Formula  Case  Functional  Remark  Result
NH2 adsorbed on Ir(111) precovered with 1.2 (MeCp) per nm²  1.61 nm² cell  RPBE//rev-vdW-DF2  the same calculation in rev-vdW-DF2 missed its lab check on clean surfaces  reaction energy of formation from gaseous NH3 and gaseous H2 0.25 eV
amorphous indium zinc oxide (2:1 In:Zn) with one O replaced by F  O site originally coordinated by two Zn (2.07, 2.10 Å) and two In (2.17, 2.32 Å), Fermi level at the CBM, relative to ½F2 and ½O2  DFT (r2SCAN)  a learned potential made the glass; not checked against measurements; one site in one model; in a larger cell the conduction band may take its electrons; includes a lasting rearrangement of the glass  charged-state formation energy (q = -1) 1.45 eV
Mo(cyclo[CCHCHCHCHCH])(C6H6) adsorbed on Si-terminated Mo5Si3(110)  -  optB88-vdW//rev-vdW-DF2  the same calculation in rev-vdW-DF2 missed its lab check  formation energy referenced to solid Mo and gas-phase CH4 and H2 11.52 eV
F interstitial in amorphous In-Ga-Zn-O (In:Ga:Zn = 1:3:6)  fluoride site in the -1 state, F–cation distances 2.11 Å (In), 2.16 Å (Zn), 2.26 Å (Zn), EF at the CB edge, vs. ½F2  HSE06 (relaxed in HSE06)  a learned potential made the glass; not checked against measurements; one site in one model  charged-state formation energy (q = -1) -3.29 eV